Task: estimate the CCSD(T)//ωB97X-D3(BJ) result for the gas-phase dissociative electron attachment e⁻ + IrO2Cl2 → IrOCl2 + O⁻ (remark: not checked against measurements; some of this molecule's thresholds have a large triples correction).
Answer: thermochemical threshold energy at 0 K 1.79 eV

Q: What does B2GP-PLYP-D3(BJ)//ωB97X-D3(BJ) give for the capture of a free electron by vapor-phase TiCl4(AsH3) with dissociation to TiCl4⁻ + AsH3 (remark: not checked against measurements)?
A: The thermochemical threshold energy at 0 K is -2.48 eV.